Formula & Space group & measured & Method & Result \\
\hline
CsCaInS$_{3}$ & Cmcm, #63 & - & r2SCAN+rVV10 & a-axis electron effective mass 0.25 m_e; electron effective mass along [001] 0.43 m_e; electron effective mass m$_{e}$* along the b direction 0.69 m_e \\
LiVO(PO4) & Pnma & - & r2SCAN+U & nearest-neighbour P–O distance 1.52 Å; nearest-neighbour V–O distance 1.65 Å; nearest-neighbour Li–O distance 2.04 Å \\
AgBiCuF$_{6}$ & C2/c, #15 & - & r2SCAN+U & largest sphere-integrated spin magnetisation 0.79 μB \\
ilmenite-type CdGeO$_{3}$ & - & - & r2SCAN shifted to the HSE06 gap & direct absorption edge (α = 1 μm⁻¹) 3.66 eV; theoretical excess of the optical onset over the energy gap 0.30 eV; direct absorption edge (α = 10 μm⁻¹) 4.58 eV; 589 nm absorption coefficient due to k-conserving transitions 0.00 per μm; η$_{max}$ of an ideal 0.5 μm thick solar cell (direct transitions only) 0.7 % \\
Sr$_{5}$Pd$_{2}$Au & I4/mcm, #140 & - & DFT-r2SCAN & L* 79; a* -1; CIE b* 7; chroma in the CIE L*a*b* colour space 7 \\
Tm$_{2}$CoGe$_{2}$ & C2/m, #12 & - & DFT-r2SCAN & resistivity–mean free path product along the worst axis 54.9 ×10⁻¹⁶ Ω m² \\
CrTi2S4 & C2/m & - & DFT-HSE06 & theoretical bandgap 0.11 eV \\
SrCeMoN$_{4}$ & P2$_{1}$/m, #11 & - & r2SCAN shifted to the HSE06 gap & theoretical excess of the optical onset over the energy gap 0.00 eV; direct absorption edge (α = 10 μm⁻¹) 2.50 eV; 589 nm absorption coefficient due to k-conserving transitions 0.00 per μm; η$_{max}$ of an ideal 0.5 μm thick solar cell (direct transitions only) 16.8 % \\
RhAu$_{2}$Zn$_{3}$ & P4/mmm, #123 & - & DFT-r2SCAN & formation energy from the elements -0.32 eV/atom \\
Na$_{3}$Pb$_{2}$PaTe$_{6}$ & C2/m, #12 & - & r2SCAN+rVV10 & formation energy from the elements -0.93 eV/atom \\
CaPb3S4 & Cmmm & - & r2SCAN+rVV10 & energy offset between the first and second valence bands 1.72 eV \\
Ba2Gd(BO3)2Cl & P21/m & - & DFT-HSE06 & theoretical bandgap 5.75 eV \\
C14H14S2 & P21 & - & DFT-HSE06 & theoretical lowest direct bandgap 4.59 eV; theoretical E$_{gap}$ with SO coupling 4.56 eV \\
Mg$_{2}$TaVO$_{6}$ & P2$_{1}$/m, #11 & - & r2SCAN+U & cell volume per atom 10.3 Å3/atom \\
CaNiCu & Cm, #8 & - & DFT-r2SCAN & plasma energy 3.99 eV; √⟨v_F²⟩ 4.40 ×10⁵ m/s; bulk resistivity × electron mean free path 14.8 ×10⁻¹⁶ Ω m²; lowest plasma frequency ω$_{p}$ 2.97 eV; largest principal plasma frequency 4.68 eV; resistivity–mean free path product along the best axis 11.2 ×10⁻¹⁶ Ω m² \\
Ca$_{2}$Pt$_{5}$Be$_{4}$ & Fmmm, #69 & - & DFT-r2SCAN & average partial charge on calcium by Bader partitioning 1.47 e; average partial charge on platinum by Bader partitioning -1.83 e; average partial charge on beryllium by Bader partitioning 1.55 e \\
Y$_{3}$Mg$_{3}$PdSi$_{2}$ & P$\bar{6}$2m, #189 & - & DFT-r2SCAN & L* 75; a* 2; CIE b* -3; chroma in the CIE L*a*b* colour space 4 \\
C$_{4}$H$_{4}$BrN$_{2}$NaO$_{3}$ & C2/c, #15 & - & r2SCAN+rVV10 & energy offset between the first and second valence bands 0.00 eV \\
rossite (CaV$_{2}$O$_{6}$·4H$_{2}$O) & - & refractive index = 1.77 (rossite, at 589 nm, single listed index) & r2SCAN shifted to the HSE06 gap & RI (long-wavelength limit) 1.81; optical dielectric constant 3.26; refractive index at 589 nm 1.85; Δn(λ → ∞) 0.133; refractive-index anisotropy at 589 nm 0.141; V$_{d}$ 26 \\
Mn$_{3}$Al$_{9}$Ge & P6$_{3}$/mmc, #194 & - & DFT-r2SCAN & average partial charge on manganese by Bader partitioning -1.76 e; average partial charge on aluminum by Bader partitioning 0.73 e; average partial charge on germanium by Bader partitioning -1.31 e \\
MnTaMoO$_{6}$ & P4$_{2}$nm, #102 & - & r2SCAN+U & manganese electric field gradient (V$_{zz}$) -4.48 ×10²¹ V/m²; quadrupole asymmetry parameter for manganese 0.51; abs(C$_{Q}$) for Mn 35.7 MHz; highest-frequency Mn NQR line 10.2 MHz; tantalum electric field gradient (V$_{zz}$) -23.9 ×10²¹ V/m²; quadrupole asymmetry parameter for tantalum 0.91 \\
Cu$_{4}$FeSe$_{4}$ & I$\bar{4}$2m, #121 & - & DFT-r2SCAN & site-projected magnetic moment of Fe 3.31 μB; site-projected magnetic moment of Se 0.06 μB \\
CaMnAs$_{2}$ & P4/nmm, #129 & - & DFT-r2SCAN & L* 67; a* 3; CIE b* 4; chroma in the CIE L*a*b* colour space 5 \\
SrNi$_{2}$TeO$_{6}$ & R3, #146 & - & r2SCAN+U & n(O 2p) per atom summed over filled states 5.1; occupied O 2p band centre relative to the VBM -2.70 eV \\